1. the aqueous equilibrium [Ca(H2O)9]²⁺ + SO4²⁻ ⇌ [Ca(SO4)(H2O)7] + 2 H2O, ligand, in any protonation state: sulfate: LC-ωPBE-D3(BJ)/SMD//B3LYP-D4 with no outer waters (remark: the same calculation in ωB97M-V/SMD missed its lab check; the method's mean absolute error on like measurements is 10.4 log units) log₁₀ K_bind (25 °C) 10.4
2. reaction [Ba(H2O)9]²⁺ + HO2⁻ ⇌ [Ba(HO2)(H2O)8]⁺ + H2O in aqueous solution, ligand, in any protonation state: peroxide: LC-ωPBE-D3(BJ)/SMD//B3LYP-D4 with no outer waters (remark: the same calculation in ωB97M-V/SMD missed its lab check; the method's mean absolute error on like measurements is 10.4 log units) log₁₀ K_bind (25 °C) 4.4
3. ligand substitution in water (C7H3NO4²⁻ + [Ce(H2O)8]³⁺ ⇌ [Ce(C7H3NO4)(H2O)6]⁺ + 2 H2O), ligand, in any protonation state: dipicolinate: r²SCAN-D4/SMD//B3LYP-D4 with 12 explicit outer waters (remark: the same calculation in ωB97M-V/SMD missed its lab check; the method's mean absolute error on like measurements is 2.9 log units; a structure keeps a stray imaginary mode; Ce's f orbital was held fixed, which can move it by several kJ/mol) log₁₀ K_bind (25 °C) 14.9
4. aqueous complexation reaction [CuBr(H2O)4]⁺ + Br⁻ = [CuBr2(H2O)3]⁰ + H2O: LC-ωPBE-D3(BJ)/SMD//B3LYP-D4 with no outer waters (remark: the same calculation in ωB97M-V/SMD missed its lab check; the method's mean absolute error on like measurements is 10.4 log units) log₁₀ K_bind (25 °C) 7.2
5. complexation equilibrium [Fe(C2H4NO2)2(H2O)2]⁺ + C2H4NO2⁻ ⇄ [Fe(C2H4NO2)3] + 2 H2O in water, ligand, in any protonation state: glycinate: LC-ωPBE-D3(BJ)/SMD//B3LYP-D4 with no outer waters (remark: the same calculation in ωB97M-V/SMD missed its lab check; the method's mean absolute error on like measurements is 10.4 log units) log₁₀ K_bind (25 °C) 17.7
6. complex formation equilibrium C6H5N3 + [Ni(C6H5N3)(H2O)5]²⁺ ⇌ [Ni(C6H5N3)2(H2O)4]²⁺ + H2O in aqueous medium, ligand, in any protonation state: benzotriazole: r²SCAN-D4/SMD//B3LYP-D4 with no outer waters (remark: the same calculation in ωB97M-V/SMD missed its lab check; the method's mean absolute error on like measurements is 10.1 log units) log₁₀ K_bind (25 °C) 2.3
7. [Rh(H2O)6]³⁺(aq) + C2H2N3⁻(aq) ⇌ [Rh(C2H3N3)(OH)(H2O)4]²⁺(aq) + H2O, ligand, in any protonation state: 1,2,4-triazole: PBE0-D3(BJ)/SMD//B3LYP-D4 with 12 explicit outer waters (remark: the same calculation in ωB97M-V/SMD missed its lab check; the method's mean absolute error on like measurements is 3.3 log units) log₁₀ K_bind (25 °C) 17.6
8. [La(H2O)9]^3+ + SO4^2- = [La(SO4)(H2O)8]^+ + H2O (aqueous), ligand, in any protonation state: sulfate: r²SCAN-D4/SMD//B3LYP-D4 with no outer waters (remark: the same calculation in ωB97M-V/SMD missed its lab check; the method's mean absolute error on like measurements is 10.1 log units) log₁₀ K_bind (25 °C) 9.1
9. ligand-exchange equilibrium [Fe(H2O)6]³⁺ + C9H6NO⁻ ⇄ [Fe(C9H6NO)(H2O)4]²⁺ + 2 H2O in aqueous medium, ligand, in any protonation state: 8-hydroxyquinolinate: r²SCAN-D4/SMD//B3LYP-D4 with no outer waters (remark: the same calculation in ωB97M-V/SMD missed its lab check; the method's mean absolute error on like measurements is 10.1 log units; a ligand is largely a radical, so the oxidation state is only formal) log₁₀ K_bind (25 °C) 33.3
10. [In(H2O)6]³⁺(aq) + C6H18N4(aq) ⇌ [In(C6H18N4)(H2O)2]³⁺(aq) + 4 H2O, ligand, in any protonation state: triethylenetetramine: r²SCAN-D4/SMD//B3LYP-D4 with no outer waters (remark: the same calculation in ωB97M-V/SMD missed its lab check; the method's mean absolute error on like measurements is 10.1 log units) log₁₀ K_bind (25 °C) 33.0
11. [V(H2O)6]³⁺(aq) + H2PO4⁻(aq) ⇌ [V(H2PO4)(H2O)5]²⁺(aq) + H2O, ligand, in any protonation state: phosphate: PBE0-D3(BJ)/SMD//B3LYP-D4 with 12 explicit outer waters (remark: the same calculation in ωB97M-V/SMD missed its lab check; the method's mean absolute error on like measurements is 3.3 log units) log₁₀ K_bind (25 °C) 1.2
12. reaction [VO(H2O)5]²⁺ + H3SiO4⁻ ⇌ [VO(H3SiO4)(H2O)4]⁺ + H2O in aqueous solution, ligand, in any protonation state: silicate: r²SCAN-D4/SMD//B3LYP-D4 with no outer waters (remark: the same calculation in ωB97M-V/SMD missed its lab check; the method's mean absolute error on like measurements is 10.1 log units) log₁₀ K_bind (25 °C) 18.6
13. formation of [Ru(C3H2O4)2(H2O)2]²⁻ from [Ru(C3H2O4)(H2O)4] and C3H2O4²⁻ with release of 2 H2O in aqueous solution, ligand, in any protonation state: malonate: PBE0-D3(BJ)/SMD//B3LYP-D4 with no outer waters (remark: the same calculation in ωB97M-V/SMD missed its lab check; the method's mean absolute error on like measurements is 10.0 log units) log₁₀ K_bind (25 °C) 11.0
14. aqueous-phase ligand exchange equilibrium [In(C3H4N2)2(H2O)4]³⁺ + C3H4N2 ⇄ [In(C3H4N2)3(H2O)3]³⁺ + H2O, ligand, in any protonation state: imidazole: r²SCAN-D4/SMD//B3LYP-D4 with 12 explicit outer waters (remark: the same calculation in ωB97M-V/SMD missed its lab check; the method's mean absolute error on like measurements is 2.9 log units) log₁₀ K_bind (25 °C) 1.9
15. [Ce(H2O)8]³⁺(aq) + NO3⁻(aq) ⇌ [Ce(NO3)(H2O)7]²⁺(aq) + H2O, ligand, in any protonation state: nitrate: ωB97M-V/SMD//B3LYP-D4 with 12 explicit outer waters (remark: this method missed its lab check; the method's mean absolute error on like measurements is 2.5 log units) log₁₀ K_bind (25 °C) 4.7, standard Gibbs free energy of reaction at 25 °C -26.6 kJ/mol
16. the aqueous equilibrium [Ge(H2O)4]²⁺ + HPO4²⁻ ⇌ [Ge(H2PO4)(OH)(H2O)] + 2 H2O, ligand, in any protonation state: phosphate: PBE0-D3(BJ)/SMD//B3LYP-D4 with no outer waters (remark: the same calculation in ωB97M-V/SMD missed its lab check; the method's mean absolute error on like measurements is 10.0 log units) log₁₀ K_bind (25 °C) 31.9
17. [Au(C2O4)(H2O)2]^+ + C2O4^2- = [Au(C2O4)2]^- + 2 H2O (aqueous), ligand, in any protonation state: oxalate: ωB97M-V/C-PCM//B3LYP-D4 with no outer waters (remark: the same calculation in ωB97M-V/SMD missed its lab check) log₁₀ K_bind (25 °C) 42.2
18. ligand substitution in water (C4H4O6²⁻ + [Mo(H2O)6]³⁺ ⇌ [Mo(C4H4O6)(H2O)3]⁺ + 3 H2O), ligand, in any protonation state: L-tartrate: LC-ωPBE-D3(BJ)/SMD//B3LYP-D4 with no outer waters (remark: the same calculation in ωB97M-V/SMD missed its lab check; the method's mean absolute error on like measurements is 10.4 log units) log₁₀ K_bind (25 °C) 18.8
19. ligand-exchange equilibrium [Ga(H2O)6]³⁺ + C6H8N3O2⁻ ⇄ [Ga(C6H8N3O2)(H2O)3]²⁺ + 3 H2O in aqueous medium, ligand, in any protonation state: L-histidinate: ωB97M-V/C-PCM//B3LYP-D4 with no outer waters (remark: the same calculation in ωB97M-V/SMD missed its lab check) log₁₀ K_bind (25 °C) 40.9
20. ligand substitution in water (C8H4O4²⁻ + [Ga(H2O)6]³⁺ ⇌ [Ga(C8H4O4)(H2O)4]⁺ + 2 H2O), ligand, in any protonation state: phthalate: PBE0-D3(BJ)/SMD//B3LYP-D4 with no outer waters (remark: the same calculation in ωB97M-V/SMD missed its lab check; the method's mean absolute error on like measurements is 10.0 log units) log₁₀ K_bind (25 °C) 21.4
21. solution-phase equilibrium C4H4O6²⁻ + [Ge(H2O)4]²⁺ ⇌ [Ge(C4H4O6)(H2O)]⁰ + 3 H2O (solvent: water), ligand, in any protonation state: L-tartrate: ωB97M-V/SMD//B3LYP-D4 with no outer waters (remark: this method missed its lab check; the method's mean absolute error on like measurements is 9.3 log units) log₁₀ K_bind (25 °C) 26.7, standard Gibbs free energy of reaction at 25 °C -152.6 kJ/mol
22. ligand-exchange equilibrium [Co(H2O)6]³⁺ + C5H7O2⁻ ⇄ [Co(C5H7O2)(H2O)4]²⁺ + 2 H2O in aqueous medium, ligand, in any protonation state: acetylacetonate: ωB97M-V/SMD//B3LYP-D4 with 12 explicit outer waters plus a DLPNO-CCSD(T) correction found without them (remark: the same calculation in ωB97M-V/SMD missed its lab check; the method's mean absolute error on like measurements is 2.3 log units) log₁₀ K_bind (25 °C) 20.8
23. reaction [Ce(H3SiO4)(H2O)7]²⁺ + H3SiO4⁻ ⇌ [Ce(H3SiO4)2(H2O)6]⁺ + H2O in aqueous solution, ligand, in any protonation state: silicate: LC-ωPBE-D3(BJ)/SMD//B3LYP-D4 with no outer waters (remark: the same calculation in ωB97M-V/SMD missed its lab check; the method's mean absolute error on like measurements is 10.4 log units) log₁₀ K_bind (25 °C) 9.5
24. ligand substitution in water (C7H4O3²⁻ + [Ce(H2O)8]³⁺ ⇌ [Ce(C7H4O3)(H2O)6]⁺ + 2 H2O), ligand, in any protonation state: salicylate: r²SCAN-D4/SMD//B3LYP-D4 with no outer waters (remark: the same calculation in ωB97M-V/SMD missed its lab check; the method's mean absolute error on like measurements is 10.1 log units; Ce's f orbital was held fixed, which can move it by several kJ/mol) log₁₀ K_bind (25 °C) 20.4